Calculated properties

Compound; Space group; Case; Method; Remark; Result; measured
Ru2FeCrTa2; C2/m; -; SevenNet-l3i5 (machine-learned potential); -; bulk modulus 202 GPa; -
BaSiTe3(100) surface; P-1; 11.3 Å thick layer; SCAN+rVV10; -; calculated direct gap Eg,dir 1.484 eV; -
ZrTe3; P21/m; freestanding sheet, 3 ML; LDA; -; calculated Eg 0.00 eV; bulk ZrTe3 (monoclinic, P21/m): band gap = 0 eV (a metal, no gap)
Bi2AuSb(10-10) surface; R-3m; 3.7 Å thick layer; HISS; doubtful: it includes the strain energy of another functional's geometry; surface formation energy 0.33 J/m^2; -
NiEu2BaO5(100) surface; Immm; 7.5 Å thick layer; GGA-PBEsol; -; "mean distance to the closest neighbouring atom 2.129 Å; slab thickness between the outermost nuclei 6.381 Å; minimum atomic pair distance r_min 1.855 Å"; -
BiSnIn(100) surface; I4mm; 5.4 Å thick layer; HSE; -; calculated Eg 0.00 eV; -
NiFeHfSi2; I-4m2; -; HISS; -; average DOS within approximately ±0.4 eV of the Fermi level 0.266 states/eV per atom; -
Al5GaSi6P6; Cm; -; GGA-PBEsol; -; bulk modulus 87 GPa; -
MnCa2SbO6; C2/m; neutral interstitial H (H_i), supercell size: 40 atoms, reference: pure elements; r²SCAN; not the ground state; formation energy 3.43 eV; -
NpTe; Pm-3m; -; PBEsol+SOC; -; calculated Eg 0.00 eV; -
V2ScB6; P6/mmm; neutral vanadium-site vacancy (v_V), 27-atom supercell; GGA-PBEsol; -; average DOS within approximately ±0.4 eV of the Fermi level 0.231 states/eV per atom; -
Ga5Rh6Sc; C2/m; neutral Rh-site vacancy (V_Rh) (next to 6 Ga, 6 Rh and 2 Sc), supercell size: 36 atoms, reference: pure elements; r²SCAN; -; formation energy 1.40 eV; -
Co2MnTa; Fm-3m; -; MACE-MPA-0 (machine-learned potential); -; minimum optical phonon frequency ω_min at the Γ point (imaginary modes negative) 171.4 cm-1; -
PdPt2Sr6; P-31m; -; r²SCAN; -; average DOS within approximately ±0.2 eV of the Fermi level 0.458 states/eV per atom; -
Al3Ag5; I4mm; -; LDA; -; average DOS within approximately ±0.4 eV of the Fermi level 0.260 states/eV per atom; -
Hf2RhAl3; R-3m; Fe substituting for Rh, 1 in 4; HSE; -; substitution energy E_sub 2.08 eV; -